fcc titanium by PBE (remark: doubtful: it includes the strain energy of another functional's geometry) => structural energy difference relative to the P6/mmm form 62.45 meV atom⁻¹
LaRu3Si2 in P6/mmm, started as P63/mcm by PW91 (remark: doubtful: it includes the strain energy of another functional's geometry) => structural energy difference relative to the P6/mmm form 1.14 meV atom⁻¹